With r2SCAN+rVV10, we obtain for LiPb$_{2}$O$_{2}$Br (Cm) a mass density of 6.93 g cm⁻³, an energy above the convex hull of competing phases of 24 meV/atom and a cohesive energy (E$_{coh}$) of 3.93 eV atom⁻¹.